{"formula": "TeO2Se", "sg": "P4/mmm", "xc": "GGA-PBE", "theoretical bandgap energy [eV]": 0.00}
{"formula": "GeSSe", "sg": "P3m1", "xc": "r²SCAN", "theoretical bandgap energy [eV]": 0.24}
{"formula": "Zn2SSe", "sg": "P3m1", "case": "biaxially strained by +1.5% in the (0001) plane", "xc": "HSE06@PBE", "theoretical bandgap energy [eV]": 2.53}
{"formula": "In6AlN7 (indium aluminum nitride)", "sg": "C2/m", "xc": "HSEsol", "theoretical bandgap energy [eV]": 1.00}
{"formula": "ilmenite cadmium metastannate", "xc": "HSE06@PBE", "theoretical bandgap energy [eV]": 2.67, "observed": "band gap = 3.07 eV (ilmenite)"}
{"formula": "Ga6Al2NP7", "sg": "Pm", "case": "biaxially strained by -1.6% in the (100) plane", "xc": "GGA-PBE", "theoretical bandgap energy [eV]": 0.72}
{"formula": "Al3P2As", "sg": "Imm2", "case": "+2% uniaxial strain along [001], other dimensions held", "xc": "GGA-PBEsol", "theoretical bandgap energy [eV]": 1.30}
{"formula": "Ce2MnN2Cl2", "sg": "I4/mmm", "case": "+3% uniaxial strain parallel to [001]", "xc": "GGA-PBEsol", "theoretical bandgap energy [eV]": 0.00}
{"formula": "plumbous chloride", "sg": "P6_3mc", "xc": "GW (G0W0 from PBE)", "theoretical bandgap energy [eV]": 4.67, "observed": "PbCl2 (orthorhombic, Pnma): band gap = 4.88 eV (298 K)"}
{"formula": "cubic lanthanum aluminium oxide", "sg": "Pm-3m", "case": "biaxially strained by -1% in the (111) plane", "xc": "GGA-PBE", "theoretical bandgap energy [eV]": 3.48, "observed": "unstrained LaAlO3 (amorphous): band gap = 5.6 eV"}
{"formula": "TiPdSi2", "sg": "Pmc21", "case": "+1% biaxial strain in the (100) plane", "xc": "RPBE", "theoretical bandgap energy [eV]": 0.00}
{"formula": "La3Sc3Tl2C2 (lanthanum scandium thallium carbide)", "sg": "P-4m2", "xc": "GGA-PBE", "theoretical bandgap energy [eV]": 0.00}
{"formula": "Pd3Ni3GeSi2", "sg": "P-6", "case": "-3% biaxial strain in (0001), no Poisson relaxation", "xc": "GGA-PBE", "theoretical bandgap energy [eV]": 0.00}
{"formula": "AgInBr2 (silver indium bromide)", "sg": "P-3m1", "case": "+4.5% biaxial strain in (0001), no Poisson relaxation", "xc": "B3LYP", "theoretical bandgap energy [eV]": 2.76}
{"formula": "VNbN2 (vanadium niobium nitride)", "sg": "P3m1", "xc": "PBE+SOC", "theoretical bandgap energy [eV]": 0.00}
{"formula": "HfMoN2 (hafnium molybdenum nitride)", "sg": "P-3m1", "case": "biaxially strained by -2% in the (11-20) plane", "xc": "GGA-PBE", "theoretical bandgap energy [eV]": 0.00}
{"formula": "Ca-Zn compound CaZn5", "sg": "P6/mmm", "xc": "WC", "theoretical bandgap energy [eV]": 0.00}
{"formula": "β-MgCl2", "sg": "P-3m1", "xc": "PBEsol+D3", "theoretical bandgap energy [eV]": 5.54, "observed": "MgCl2 (R-3m): band gap = 9.2 eV"}
{"formula": "Sn2Si3Ge5", "sg": "I-4m2", "xc": "SCAN", "theoretical bandgap energy [eV]": 0.29}
{"formula": "NbWC (niobium tungsten carbide)", "sg": "P3m1", "xc": "GGA-PBE", "theoretical bandgap energy [eV]": 0.00}
{"formula": "C5Si", "sg": "P3m1", "case": "+1.5% biaxial strain in the (0001) plane, other dimensions held", "xc": "PBE0", "theoretical bandgap energy [eV]": 3.13}
{"formula": "Ga2Ge4O11", "sg": "P-1", "case": "using the In2Ge4O11 cell parameters", "xc": "PBE0@PBE", "theoretical bandgap energy [eV]": 4.21}
{"formula": "Sn3SiGe4", "sg": "P3m1", "case": "biaxially strained by -2.4% in the (11-20) plane", "xc": "PBE0", "remark": "doubtful: the step to a band edge, which was taken from another method's bands, may not hold here", "theoretical bandgap energy [eV]": 0.89}
{"formula": "Sr2Pb2O3S", "sg": "Fmm2", "xc": "rev-vdW-DF2", "theoretical bandgap energy [eV]": 0.64}